DFT results

With r2SCAN meta-GGA, we obtain for La3YPtCu3 (Pmm2) a mean nearest-neighbour (NN) distance of lanthanum for a coordination number of 7 of 3.090 Å. With r2SCAN meta-GGA, we obtain for LaY<sub>3</sub>Sn<sub>4</sub> (Cm, no. 8) a mean nearest-neighbour (NN) distance of lanthanum for a coordination number of 7 of 3.293 Å and a mean nearest-neighbour (NN) distance of yttrium for a coordination number of 7 of 3.267 Å.